clean (110) surface of tungsten, C atom (in C4H9S; bonded to 2 H, C and S) of reacted BuSH (split into C4H9S (on W) and H (on W)), surface coverage 0.88 nm⁻²
functional: PBEsol ΔSCF on r²SCAN+rVV10 geometries
remark: not checked against measurements; other products may be lower
core-level C 1s binding-energy shift (relative to C bonded to 2 H, C and S in gaseous BuSH, after adding the adsorbate-free surface's work function): -1.45 eV

amorphous mixed oxide of indium, gallium and zinc in the atomic proportions 5:1:3, O atom (bonded to 2 In, 1 Ga and 1 Zn at 1.87 to 2.51 Å), pristine structure from quench run 3
functional: DFT (r2SCAN)
remark: such values missed their lab check; a learned potential made the glass
oxygen-17 quadrupolar coupling C_Q: -2.75 MHz
η (EFG): 0.69